Computed values

## CH4 on GaN(0001) with the top Ga atoms 75% OH- and 25% H2O-covered, coverage 0.95 × 10¹⁴ cm⁻², molecular state
RPBE-D3//r2SCAN+rVV10 results
remark: not checked against measurements; the slab has an unscreened polarization field; the surface is metastable, as it has a lower form
adsorbate binding energy Eb (more negative = stronger binding): -0.15 eV

## HexSH adsorbed on diamond(100)-(2×1), with one H on each dimer atom, coverage 0.99 × 10¹⁴ cm⁻², molecular state
rev-vdW-DF2//r2SCAN+rVV10 results
remark: not checked against measurements
adsorbate binding energy Eb (more negative = stronger binding): -0.53 eV

## N2 adsorbed on chlorinated m-HfO2(-111) (2.3 nm⁻² terminal Cl, 6.9 nm⁻² bridging Cl), coverage 0.76 × 10¹⁴ cm⁻², molecular state
rev-vdW-DF2//r2SCAN+rVV10 results
remark: not checked against measurements
adsorbate binding energy Eb (more negative = stronger binding): -0.11 eV

## Rh(acac)(cod) adsorbed on Rh(111) precovered with 0.6 acac per nm², 1.57 nm² cell, acac: acetylacetonate, cod: 1,5-cyclooctadiene
r2SCAN+rVV10//rev-vdW-DF2 results
remark: the same calculation in rev-vdW-DF2 missed its lab check on clean surfaces; the slab's lower magnetic state isn't used
adsorption energy ΔE_ads (exothermic negative): -3.34 eV
shift in adsorption energy vs. the clean surface (positive if weaker): 0.03 eV

## NH3 on AlN(10-10) (F on every top Al, H on every top N, one each), coverage 1.08 × 10¹⁴ cm⁻², molecular state
r2SCAN+rVV10 results
remark: not checked against measurements
adsorbate binding energy Eb (more negative = stronger binding): -0.67 eV

## aniline adsorbed on bare bixbyite In2O3(111), coverage 0.56 × 10¹⁴ cm⁻², molecular state
RPBE-D3//r2SCAN+rVV10 results
adsorbate binding energy Eb (more negative = stronger binding): -1.37 eV

## CH2NH(ads) on CoSi2(111) with Si termination
r2SCAN+rVV10//rev-vdW-DF2 results
remark: the same calculation in rev-vdW-DF2 missed its lab check
adsorption energy ΔE_ads (exothermic negative): -1.90 eV
formation energy referenced to gas-phase CH4, NH3 and H2: 0.78 eV

## adsorption system of AsCl3 on hydroxylated Al2O3(0001) (α phase), 15.3 bridging OH nm^-2, coverage 0.73 × 10¹⁴ cm⁻², molecular state
ωB97M-V//r2SCAN+rVV10 results
remark: not checked against measurements
adsorbate binding energy Eb (more negative = stronger binding): -0.80 eV

## AlHBr2 adsorbed on W(110)
rev-vdW-DF2 results
remark: this method missed its lab check; some starts fell apart, so it may be short-lived
adsorption energy ΔE_ads (exothermic negative): -2.99 eV
formation energy E_f with respect to solid aluminum and gaseous HBr and H2: -4.64 eV

## CO2 adsorbed on the Al-terminated θ-CuAl2(001) surface
rev-vdW-DF2 results
remark: this method missed its lab check
adsorption energy ΔE_ads (exothermic negative): -1.43 eV
formation energy referenced to gas-phase H2O, CH4 and H2: 0.55 eV

## pyridine adsorbed on TiN(111), with a full layer of NH in the places of the next N, coverage 1.08 per nm², intact
rev-vdW-DF2 results
remark: not checked against measurements; an idealized termination
adsorbate binding energy Eb (more negative = stronger binding): -0.41 eV

## AlMe2Cl adsorbed on amorphous SiO2 with 4.1 Si-CH3 per nm², coverage 0.69 per nm², intact
ωB97M-V//r2SCAN+rVV10 results
remark: not checked against measurements; one small patch, and a learned potential made the glass; counts from the monomer, though the vapour can be largely dimers
adsorbate binding energy Eb (more negative = stronger binding): -1.04 eV

## SiMe3Cl adsorbed on amorphous InGaZnO4 with 6.9 OH per nm², coverage 0.86 × 10¹⁴ cm⁻², molecular state
RPBE-D3//r2SCAN+rVV10 results
remark: not checked against measurements; partly dissociated, with a bond stretched by over 18%; one small patch, and a learned potential made the glass; the surface is metastable, as it has a lower form; at best metastable, as a reacted form is lower in r2SCAN+rVV10
adsorbate binding energy Eb (more negative = stronger binding): -0.52 eV

## NH3/β-Si3N4(10-10) (clean surface), coverage 0.76 × 10¹⁴ cm⁻², molecular state
RPA+rSE@PBEsol//r2SCAN+rVV10 results
remark: not checked against measurements
adsorbate binding energy Eb (more negative = stronger binding): -2.07 eV

## SiHCl3 adsorbate on an unpassivated Si0.5Ge0.5(100) substrate, p(2×2) buckled-dimer reconstruction, coverage 0.82 × 10¹⁴ cm⁻², molecular state
ωB97M-V//r2SCAN+rVV10 results
remark: the same calculation in r2SCAN+rVV10 missed its lab check; one random arrangement of the alloy; at best metastable, as a reacted form is lower in r2SCAN+rVV10
adsorbate binding energy Eb (more negative = stronger binding): -0.61 eV

## GaMe3 adsorbed on 4H-SiC(0001), with one H on each top Si atom, coverage 1.02 × 10¹⁴ cm⁻², molecular state
r2SCAN+rVV10 results
remark: not checked against measurements
adsorbate binding energy Eb (more negative = stronger binding): -0.35 eV